Within r2SCAN+D3(BJ), a neutral oxygen vacancy (next to 1 Ta and 2 V) in vanadium tantalum oxide (VTaO₄) (No. 119) (30-atom supercell, elemental reference states) (remark: doubtful: it includes the strain energy of another functional's geometry) is found to have a defect formation enthalpy ΔH_f of 5.49 eV.
AlNaO₆PbSn (No. 146) was studied in DFT (LDA), where its enthalpy of formation equals -2.08 eV atom⁻¹.